Task: estimate the r2SCAN result for GeIn2S4 (space group I-4m2).
Answer: density of states within about 0.2 eV of the Fermi level 0.122 states/eV per atom

Q: What does PBEsol+D3(BJ) give for C18H12N4 (space group P-1) (at 0.5 GPa)?
A: The mean electron effective mass is 1.41 m_e.